Calculated properties

[PBEsol] rhombohedral Mg₂YCu₂Ge₂ (R3̄m), Si_{Ge} defect, 1 in 14: N(E) within ~0.4 eV of E_F = 0.205 states/eV per atom
[HSE06] orthorhombic Cr₂MoCo₅ (Cmmm): N(E) within ~0.4 eV of E_F = 0.632 states/eV per atom
[HSE06] triclinic Sc₆Si₂Te₃Se (P1̄), Te_{Sc}⁰ defect (next to 1 Se, 2 Si and 3 Te), 36-atom cell: N(E) within ~0.4 eV of E_F = 0.283 states/eV per atom
[PBEsol] trigonal Sc₃Sb₂S (P3̄m1), Va_{Sb}⁰ defect, 24-atom cell: N(E) within ~0.4 eV of E_F = 0.465 states/eV per atom
[r2SCAN] Ca2LaAl9 (R-3m), Sr substituting for La, 1 in 4: N(E) within ~0.4 eV of E_F = 0.412 states/eV per atom
[LDA] IrRh (R-3m): N(E) within ~0.4 eV of E_F = 1.172 states/eV per atom
[r2SCAN] CuAl2-type Ta₂Ni (I4/mcm), Au_{Ni} defect, 1 in 8: N(E) within ~0.4 eV of E_F = 0.807 states/eV per atom
[HSE06] tetragonal SrLaNiO₄ (I4mm), Si_{Ni} defect, 1 in 5: N(E) within ~0.4 eV of E_F = 0.048 states/eV per atom, spin polarization around the Fermi energy = 100 %, net magnetic moment of the simulation cell (spin only) = 5 Bohr magnetons, max. atomic spin moment m_s = 1.292 Bohr magnetons
[PBEsol] orthorhombic TiWB₂ (Amm2), Va_{Ti}⁰ defect, 28-atom cell: N(E) within ~0.4 eV of E_F = 0.304 states/eV per atom
[r2SCAN] monoclinic La₄SnAsS₂ (P2/m), Va_{La}⁰ defect (next to 1 As, 3 S and 2 Sn), 32-atom cell: N(E) within ~0.4 eV of E_F = 0.338 states/eV per atom
[SOGGA] Pt2AuSn4 (R-3m): N(E) within ~0.4 eV of E_F = 0.345 states/eV per atom
[SOGGA11] trigonal Ga₅AlN₃As₃ (P3m1), Zn_{Ga} defect (site 5 of 5), 1 in 15 (remark: doubtful: the cell isn't fully relaxed): N(E) within ~0.4 eV of E_F = 0.141 states/eV per atom